compound; system; method; remark; tail tilt angle θ from the surface normal [°]
bare Ir(111); ordered monolayer of the phosphonic acid C11H25O4P (R-PO(OH)2 → RPO3H* + ½ H2, R = 11-hydroxyundecyl), 5.24 molecules per nm², 1 per cell; rev-vdW-DF2; "this kind of calculation missed its lab check; such tilts were far too large"; 28